amorphous SiO2 with a surface OH density of 4.1 nm⁻², adsorbed product of the step O-H* + O-HfCl3* → (O)2HfCl2* + HCl (earlier: HfCl4 binds at O-H and loses Cl as HCl), coverage 0.69 × 10¹⁴ cm⁻² by r2SCAN on r2SCAN+rVV10 geometries (remark: one small patch, and a learned potential made the glass; the surface is metastable, as it has a lower form; the product may have lower forms) => vacuum-level shift upon adsorption (vs. the adsorbate-free surface) 0.03 eV